Computed values

1. Sc8RhZn2 (C2/m, No. 12): DFT (r2SCAN) elastic constant (C44) 48.7 GPa, elastic constant (C55) 14.1 GPa, elastic constant (C66) 47.7 GPa, elastic constant (C15) -0.8 GPa, elastic constant (C25) 1.3 GPa, elastic constant (C35) -2.2 GPa